Calculated properties

Mg3Ru2 (space group P4132), (210) surface; r²SCAN; work function: 3.62 eV
Fe5Si (space group P-3m1); PBEsol+DMFT at 600 K with a fixed double counting, paramagnetic; paramagnet's gap by DMFT: 0.0 eV; largest instantaneous local moment along one axis by DMFT: 2.60 μB; paramagnet's largest lasting local moment along one axis by DMFT: 2.30 μB
tetragonal Y2PtSn (space group P4/mmm); r²SCAN+rVV10; density: 8.61 g/cm³; cohesive energy: 5.55 eV/atom; states at Fermi level: 0.407 per eV per atom
Ba3Fe2O6 (space group Cmce), double counting: following, bands: pbesol, kelvin: 600; PBEsol+DMFT at 600 K, paramagnetic; gap of the paramagnet by DMFT: 3.75 eV; paramagnet's largest lasting local moment along one axis by DMFT: 4.62 μB; largest instantaneous local moment along one axis by DMFT: 4.65 μB